Simulation summary

Q: What does PBE+D3(BJ) give for Re_W (site 1 of 2) in orthorhombic W₂MoVS₈ (Pmm2, #25) (1 of 4 replaced)?
A: The substitution energy is 1.00 eV.

Q: What does PET-MAD-S 1.6 (machine-learned potential) give for Sc substituting for Zr in Ba2ZrTaO6 (Fm-3m) (1 in 4)?
A: The substitution energy is -1.72 eV.

Q: What does PET-OMat-S (machine-learned potential) give for Al_Ge (site 1 of 2) in R8 Ge (1 of 32 replaced)?
A: The substitution energy is 0.14 eV.

Q: What does LDA give for Bi substituting for Hf in HfZr2Se6 (P-1) (1 in 4) (remark: doubtful: it includes the strain energy of another functional's geometry)?
A: The substitution energy is 3.59 eV.

Q: What does AM05 give for Ag_Ni in tetragonal CoNiSi₄ (P4/mmm, #123) (1 of 4 replaced) (remark: doubtful: it includes the strain energy of another functional's geometry)?
A: The substitution energy is 3.41 eV.

Task: estimate the PBE result for Sr_Ba in monoclinic BaSnS₂ (P2₁/c, #14) (1 of 8 replaced).
Answer: substitution energy 0.12 eV

Q: What does PBE give for I substituting for Te in NiAs-type ZrTe (P63/mmc) (1 in 18)?
A: The substitution energy is 1.19 eV.

Task: estimate the r2SCAN+rVV10 result for Ta substituting for Hf in HfTiTe4 (P-3m1) (1 in 4).
Answer: substitution energy 1.80 eV

Task: estimate the PBEsol result for In_Ge (5-fold site) in orthorhombic CaBe₂Ge₂ (Cmme, #67) (1 of 12 replaced).
Answer: substitution energy 1.09 eV

Task: estimate the PET-OMat-S (machine-learned potential) result for I_Te (site 2 of 3) in trigonal Sc₂TeSe (P3m1, #156) (1 of 9 replaced) (remark: doubtful: it includes the strain energy of another functional's geometry).
Answer: substitution energy 0.94 eV

Task: estimate the PBE+D3(BJ) result for Br_S in trigonal MoSTe (P3̄m1, #164) (1 of 8 replaced).
Answer: substitution energy 0.98 eV

Q: What does LDA give for In_Y in β-Y₂Si₂O₇ (1 of 8 replaced) (remark: doubtful: it includes the strain energy of another functional's geometry)?
A: The substitution energy is 5.63 eV.

Q: What does SevenNet-l3i5 (machine-learned potential) give for O substituting for N (site 6 of 6) in Hf2ZrTa3N6 (P3m1) (1 in 24)?
A: The substitution energy is -0.68 eV.

Q: What does r2SCAN+SOC give for Ti_Sc (site 1 of 2) in rhombohedral Sc₃AlN₄ (R3̄m, #166) (1 of 12 replaced) (remark: doubtful: it includes the strain energy of another functional's geometry)?
A: The substitution energy is 0.46 eV.

Task: estimate the PBEsol result for Zr substituting for Hf (next to 6 N) in Hf2NbCN2 (P3m1) (1 in 8).
Answer: substitution energy 0.08 eV

Task: estimate the PBE result for Cd_Na in monoclinic NaMnO₂ (P2/c, #13) (1 of 8 replaced).
Answer: substitution energy 2.87 eV

Task: estimate the LDA result for Si_N (site 1 of 2) in trigonal Ga₂NP (P3m1, #156) (1 of 8 replaced) (remark: doubtful: it includes the strain energy of another functional's geometry).
Answer: substitution energy 2.13 eV

Task: estimate the PBE+D3(BJ) result for P substituting for Se (next to 3 Mo) in Mo3WS4Se4 (R3m) (1 in 8).
Answer: substitution energy 1.11 eV

Q: What does PBEsol give for S substituting for N (site 2 of 2) in β-Si3N4 (P63/m) (1 in 16)?
A: The substitution energy is 5.03 eV.

Q: What does PBE give for Te_Cl (site 2 of 2) in rhombohedral CsRbO₆Cl₂ (R3m, #160) (1 of 6 replaced) (remark: doubtful)?
A: The substitution energy is -1.42 eV.

Task: estimate the PET-OMat-S+D3(BJ) (machine-learned potential) result for Sn_In in rhombohedral ScZnInO₄ (R3m, #160) (1 of 4 replaced).
Answer: substitution energy 0.50 eV

Q: What does PET-OMat-S (machine-learned potential) give for Sc_Ta (8-fold site) in hexagonal Ta₅Si₃ (P6₃/mcm, #193) (1 of 20 replaced)?
A: The substitution energy is 0.05 eV.

Q: What does MACE-MPA-0 (machine-learned potential) give for Ga_Zn in hexagonal close-packed Zn (1 of 36 replaced)?
A: The substitution energy is 0.10 eV.

Task: estimate the SCAN result for N_C (site 3 of 5) in triclinic Si₆C₅Ge (P1, #1) (1 of 10 replaced) (remark: doubtful: it includes the strain energy of another functional's geometry).
Answer: substitution energy 0.04 eV

Q: What does WC give for Al substituting for Si in diamond cubic Si (Fd-3m) (1 in 54) (remark: doubtful: it includes the strain energy of another functional's geometry)?
A: The substitution energy is 0.97 eV.

Q: What does SevenNet-0 (machine-learned potential) give for Se substituting for S in S (P3121) (1 in 27)?
A: The substitution energy is 0.03 eV.

Task: estimate the PET-OMat-S (machine-learned potential) result for Sc_Zr in monoclinic HfZrO₄ (P2₁, #4) (1 of 4 replaced).
Answer: substitution energy 2.42 eV

Q: What does r2SCAN give for In_Ir in pyrite-type IrO₂ (1 of 8 replaced)?
A: The substitution energy is -1.51 eV.

Task: estimate the PBE result for Te_P in tetragonal Pd₈PI (P4̄, #81) (1 of 4 replaced).
Answer: substitution energy 1.60 eV

Q: What does r2SCAN give for Ge_Ga (next to 4 Bi) in trigonal InGa₂SbBi₂ (P3m1, #156) (1 of 8 replaced)?
A: The substitution energy is 0.80 eV.

Q: What does PBEsol give for Ba_Sr in tetragonal SrAl₄ (I4/mmm, #139) (1 of 5 replaced)?
A: The substitution energy is -0.12 eV.

Q: What does PET-OMat-S (machine-learned potential) give for Te substituting for Cl (next to 1 Li) in Cs2LiInCl4 (P4mm) (1 in 16)?
A: The substitution energy is 3.66 eV.